formula; space group; case; experiment; method; remark; result
O4PtSn; P2/m; temperature: 300; -; DFT (r2SCAN); -; "r2SCAN-BTE phonon thermal conductivity at 300 K, maximised over all directions 76.19 W/m-K; isotopically pure average lattice thermal conductivity at 300 K (r2SCAN, BTE) 37.28 W/m-K; relative weight of four-phonon processes in the scattering of heat-conducting phonons at 300 K (r2SCAN Boltzmann transport) 4.0 %; phonon MFP at 50% of cumulative κ_L at 300 K from the Boltzmann transport equation with r2SCAN 81.6 nm; lattice contribution to the thermal conductivity along a at 300 K (Boltzmann transport, r2SCAN functional) 27.12 W/m-K; lattice contribution to the thermal conductivity along b at 300 K (Boltzmann transport, r2SCAN meta-GGA) 76.19 W/m-K"
GaAl4As5; R3m; temperature: 300; -; DFT (r2SCAN); -; "r2SCAN-BTE phonon thermal conductivity at 300 K, maximised over all directions 52.58 W/m-K; isotopically pure average lattice thermal conductivity at 300 K (r2SCAN, BTE) 44.83 W/m-K; relative weight of four-phonon processes in the scattering of heat-conducting phonons at 300 K (r2SCAN Boltzmann transport) 12.3 %; phonon MFP at 50% of cumulative κ_L at 300 K from the Boltzmann transport equation with r2SCAN 198.3 nm; lattice contribution to the thermal conductivity along a at 300 K (Boltzmann transport, r2SCAN functional) 52.58 W/m-K; lattice contribution to the thermal conductivity along b at 300 K (Boltzmann transport, r2SCAN meta-GGA) 52.58 W/m-K"
CaO6SiTe; P312; temperature: 300; -; DFT (r2SCAN); -; "r2SCAN-BTE phonon thermal conductivity at 300 K, maximised over all directions 17.19 W/m-K; isotopically pure average lattice thermal conductivity at 300 K (r2SCAN, BTE) 13.80 W/m-K; relative weight of four-phonon processes in the scattering of heat-conducting phonons at 300 K (r2SCAN Boltzmann transport) 3.0 %; phonon MFP at 50% of cumulative κ_L at 300 K from the Boltzmann transport equation with r2SCAN 46.4 nm; lattice contribution to the thermal conductivity along a at 300 K (Boltzmann transport, r2SCAN functional) 17.19 W/m-K; lattice contribution to the thermal conductivity along b at 300 K (Boltzmann transport, r2SCAN meta-GGA) 17.19 W/m-K"
sodium magnesium trifluoride (NaMgF3); Pnma; temperature: 300; -; DFT (r2SCAN); -; "r2SCAN-BTE phonon thermal conductivity at 300 K, maximised over all directions 3.88 W/m-K; isotopically pure average lattice thermal conductivity at 300 K (r2SCAN, BTE) 3.80 W/m-K; relative weight of four-phonon processes in the scattering of heat-conducting phonons at 300 K (r2SCAN Boltzmann transport) 20.0 %; phonon MFP at 50% of cumulative κ_L at 300 K from the Boltzmann transport equation with r2SCAN 8.0 nm; lattice contribution to the thermal conductivity along a at 300 K (Boltzmann transport, r2SCAN functional) 3.59 W/m-K; lattice contribution to the thermal conductivity along b at 300 K (Boltzmann transport, r2SCAN meta-GGA) 3.84 W/m-K"
AsSb3Zn2; P21/c; temperature: 300; -; DFT (r2SCAN); -; "r2SCAN-BTE phonon thermal conductivity at 300 K, maximised over all directions 7.39 W/m-K; isotopically pure average lattice thermal conductivity at 300 K (r2SCAN, BTE) 5.71 W/m-K; relative weight of four-phonon processes in the scattering of heat-conducting phonons at 300 K (r2SCAN Boltzmann transport) 10.0 %; phonon MFP at 50% of cumulative κ_L at 300 K from the Boltzmann transport equation with r2SCAN 125.8 nm; lattice contribution to the thermal conductivity along a at 300 K (Boltzmann transport, r2SCAN functional) 4.64 W/m-K; lattice contribution to the thermal conductivity along b at 300 K (Boltzmann transport, r2SCAN meta-GGA) 5.09 W/m-K"
3C-carborundum; F-43m; temperature: 300; thermal conductivity 490 W/(m K) (β (3C), single crystal, 300 K); DFT (r2SCAN); -; "r2SCAN-BTE phonon thermal conductivity at 300 K, maximised over all directions 491.76 W/m-K; isotopically pure average lattice thermal conductivity at 300 K (r2SCAN, BTE) 572.00 W/m-K; relative weight of four-phonon processes in the scattering of heat-conducting phonons at 300 K (r2SCAN Boltzmann transport) 1.3 %; phonon MFP at 50% of cumulative κ_L at 300 K from the Boltzmann transport equation with r2SCAN 516.5 nm; lattice contribution to the thermal conductivity along a at 300 K (Boltzmann transport, r2SCAN functional) 491.76 W/m-K; lattice contribution to the thermal conductivity along b at 300 K (Boltzmann transport, r2SCAN meta-GGA) 491.76 W/m-K"
I-copper tungsten selenide; -; temperature: 300; -; r2SCAN+rVV10; -; "r2SCAN-BTE phonon thermal conductivity at 300 K, maximised over all directions 6.25 W/m-K; isotopically pure average lattice thermal conductivity at 300 K (r2SCAN, BTE) 4.71 W/m-K; relative weight of four-phonon processes in the scattering of heat-conducting phonons at 300 K (r2SCAN Boltzmann transport) 12.1 %; phonon MFP at 50% of cumulative κ_L at 300 K from the Boltzmann transport equation with r2SCAN 49.2 nm; lattice contribution to the thermal conductivity along a at 300 K (Boltzmann transport, r2SCAN functional) 6.25 W/m-K; lattice contribution to the thermal conductivity along b at 300 K (Boltzmann transport, r2SCAN meta-GGA) 6.25 W/m-K"
FeH6LiLu; F-43m; temperature: 300; -; DFT (r2SCAN); -; "r2SCAN-BTE phonon thermal conductivity at 300 K, maximised over all directions 6.15 W/m-K; isotopically pure average lattice thermal conductivity at 300 K (r2SCAN, BTE) 6.19 W/m-K; relative weight of four-phonon processes in the scattering of heat-conducting phonons at 300 K (r2SCAN Boltzmann transport) 12.0 %; phonon MFP at 50% of cumulative κ_L at 300 K from the Boltzmann transport equation with r2SCAN 42.0 nm; lattice contribution to the thermal conductivity along a at 300 K (Boltzmann transport, r2SCAN functional) 6.15 W/m-K; lattice contribution to the thermal conductivity along b at 300 K (Boltzmann transport, r2SCAN meta-GGA) 6.15 W/m-K"
AgAlAs4Ge2; I-4; temperature: 300, grain: 50; -; DFT (r2SCAN); -; "r2SCAN-BTE phonon thermal conductivity at 300 K, maximised over all directions 10.19 W/m-K; isotopically pure average lattice thermal conductivity at 300 K (r2SCAN, BTE) 9.68 W/m-K; relative weight of four-phonon processes in the scattering of heat-conducting phonons at 300 K (r2SCAN Boltzmann transport) 12.5 %; phonon MFP at 50% of cumulative κ_L at 300 K from the Boltzmann transport equation with r2SCAN 243.2 nm; lattice contribution to the thermal conductivity along a at 300 K (Boltzmann transport, r2SCAN functional) 10.19 W/m-K; lattice contribution to the thermal conductivity along b at 300 K (Boltzmann transport, r2SCAN meta-GGA) 10.19 W/m-K"
AlGaO6Te; P42nm; temperature: 300; -; DFT (r2SCAN); -; "r2SCAN-BTE phonon thermal conductivity at 300 K, maximised over all directions 25.44 W/m-K; isotopically pure average lattice thermal conductivity at 300 K (r2SCAN, BTE) 24.22 W/m-K; relative weight of four-phonon processes in the scattering of heat-conducting phonons at 300 K (r2SCAN Boltzmann transport) 2.3 %; phonon MFP at 50% of cumulative κ_L at 300 K from the Boltzmann transport equation with r2SCAN 86.1 nm; lattice contribution to the thermal conductivity along a at 300 K (Boltzmann transport, r2SCAN functional) 22.81 W/m-K; lattice contribution to the thermal conductivity along b at 300 K (Boltzmann transport, r2SCAN meta-GGA) 22.81 W/m-K"
IrO6SbTi; P42nm; temperature: 300; -; DFT (r2SCAN); -; "r2SCAN-BTE phonon thermal conductivity at 300 K, maximised over all directions 18.42 W/m-K; isotopically pure average lattice thermal conductivity at 300 K (r2SCAN, BTE) 18.17 W/m-K; relative weight of four-phonon processes in the scattering of heat-conducting phonons at 300 K (r2SCAN Boltzmann transport) 3.5 %; phonon MFP at 50% of cumulative κ_L at 300 K from the Boltzmann transport equation with r2SCAN 81.0 nm; lattice contribution to the thermal conductivity along a at 300 K (Boltzmann transport, r2SCAN functional) 18.42 W/m-K; lattice contribution to the thermal conductivity along b at 300 K (Boltzmann transport, r2SCAN meta-GGA) 18.42 W/m-K"
wurtzite boron monoarsenide; P63mc; temperature: 300; BAs (zincblende, F-43m): thermal conductivity 1300 W/(m K) (single crystal, 298 K, nearly defect-free); r2SCAN+rVV10; -; "r2SCAN-BTE phonon thermal conductivity at 300 K, maximised over all directions 1160.88 W/m-K; isotopically pure average lattice thermal conductivity at 300 K (r2SCAN, BTE) 1226.07 W/m-K; relative weight of four-phonon processes in the scattering of heat-conducting phonons at 300 K (r2SCAN Boltzmann transport) 24.2 %; phonon MFP at 50% of cumulative κ_L at 300 K from the Boltzmann transport equation with r2SCAN 1022.6 nm; lattice contribution to the thermal conductivity along a at 300 K (Boltzmann transport, r2SCAN functional) 1160.88 W/m-K; lattice contribution to the thermal conductivity along b at 300 K (Boltzmann transport, r2SCAN meta-GGA) 1160.88 W/m-K"
Ba2CsO8TlV2; P21; -; -; DFT (r2SCAN); -; r2SCAN-BTE phonon thermal conductivity at 300 K, maximised over all directions 0.59 W/m-K
BiGeTe3; Cmc21; temperature: 300; -; r2SCAN+rVV10; -; "r2SCAN-BTE phonon thermal conductivity at 300 K, maximised over all directions 2.70 W/m-K; isotopically pure average lattice thermal conductivity at 300 K (r2SCAN, BTE) 2.02 W/m-K; relative weight of four-phonon processes in the scattering of heat-conducting phonons at 300 K (r2SCAN Boltzmann transport) 9.0 %; phonon MFP at 50% of cumulative κ_L at 300 K from the Boltzmann transport equation with r2SCAN 48.7 nm; lattice contribution to the thermal conductivity along a at 300 K (Boltzmann transport, r2SCAN functional) 2.51 W/m-K; lattice contribution to the thermal conductivity along b at 300 K (Boltzmann transport, r2SCAN meta-GGA) 2.70 W/m-K"
Bi2Nb3Te5; I-43m; temperature: 300; -; r2SCAN+rVV10; -; "r2SCAN-BTE phonon thermal conductivity at 300 K, maximised over all directions 7.04 W/m-K; isotopically pure average lattice thermal conductivity at 300 K (r2SCAN, BTE) 7.31 W/m-K; relative weight of four-phonon processes in the scattering of heat-conducting phonons at 300 K (r2SCAN Boltzmann transport) 1.5 %; phonon MFP at 50% of cumulative κ_L at 300 K from the Boltzmann transport equation with r2SCAN 115.6 nm; lattice contribution to the thermal conductivity along a at 300 K (Boltzmann transport, r2SCAN functional) 7.04 W/m-K; lattice contribution to the thermal conductivity along b at 300 K (Boltzmann transport, r2SCAN meta-GGA) 7.04 W/m-K"
CuLaSeTe; P21/c; -; -; r2SCAN+rVV10; -; r2SCAN-BTE phonon thermal conductivity at 300 K, maximised over all directions 2.42 W/m-K
AlCsHg2Te4; P3121; temperature: 300; -; DFT (r2SCAN); -; "r2SCAN-BTE phonon thermal conductivity at 300 K, maximised over all directions 0.43 W/m-K; isotopically pure average lattice thermal conductivity at 300 K (r2SCAN, BTE) 0.35 W/m-K; relative weight of four-phonon processes in the scattering of heat-conducting phonons at 300 K (r2SCAN Boltzmann transport) 17.0 %; phonon MFP at 50% of cumulative κ_L at 300 K from the Boltzmann transport equation with r2SCAN 10.1 nm; lattice contribution to the thermal conductivity along a at 300 K (Boltzmann transport, r2SCAN functional) 0.43 W/m-K; lattice contribution to the thermal conductivity along b at 300 K (Boltzmann transport, r2SCAN meta-GGA) 0.43 W/m-K"
Ge7Se; P2/m; temperature: 300; -; DFT (r2SCAN); without scattering by electrons; "r2SCAN-BTE phonon thermal conductivity at 300 K, maximised over all directions 18.07 W/m-K; isotopically pure average lattice thermal conductivity at 300 K (r2SCAN, BTE) 12.01 W/m-K; lattice contribution to the thermal conductivity along a at 300 K (Boltzmann transport, r2SCAN functional) 10.19 W/m-K; lattice contribution to the thermal conductivity along b at 300 K (Boltzmann transport, r2SCAN meta-GGA) 18.07 W/m-K; c-axis lattice thermal conductivity at 300 K from the Boltzmann transport equation with r2SCAN 4.74 W/m-K"
aluminium arsenate (AlAsO4); Cmmm; temperature: 300; -; DFT (r2SCAN); -; "r2SCAN-BTE phonon thermal conductivity at 300 K, maximised over all directions 68.13 W/m-K; isotopically pure average lattice thermal conductivity at 300 K (r2SCAN, BTE) 49.62 W/m-K; relative weight of four-phonon processes in the scattering of heat-conducting phonons at 300 K (r2SCAN Boltzmann transport) 3.3 %; phonon MFP at 50% of cumulative κ_L at 300 K from the Boltzmann transport equation with r2SCAN 67.9 nm; lattice contribution to the thermal conductivity along a at 300 K (Boltzmann transport, r2SCAN functional) 53.41 W/m-K; lattice contribution to the thermal conductivity along b at 300 K (Boltzmann transport, r2SCAN meta-GGA) 27.01 W/m-K"
Ag5Ba2LaSe6; C2/m; -; -; r2SCAN+rVV10; -; r2SCAN-BTE phonon thermal conductivity at 300 K, maximised over all directions 0.64 W/m-K
Tm3O4F; C2/c; temperature: 300; -; DFT (r2SCAN); -; "r2SCAN-BTE phonon thermal conductivity at 300 K, maximised over all directions 6.87 W/m-K; isotopically pure average lattice thermal conductivity at 300 K (r2SCAN, BTE) 6.71 W/m-K; relative weight of four-phonon processes in the scattering of heat-conducting phonons at 300 K (r2SCAN Boltzmann transport) 3.4 %; phonon MFP at 50% of cumulative κ_L at 300 K from the Boltzmann transport equation with r2SCAN 103.4 nm; lattice contribution to the thermal conductivity along a at 300 K (Boltzmann transport, r2SCAN functional) 6.80 W/m-K; lattice contribution to the thermal conductivity along b at 300 K (Boltzmann transport, r2SCAN meta-GGA) 6.69 W/m-K"